formula & symmetry & functional & elastic shear modulus [GPa] & E-modulus [GPa] \\
\hline
Be2SnGeAs4 & I-4 & r2SCAN & 51 & 125 \\
CdInPS & R3m & r2SCAN & 26 & 68 \\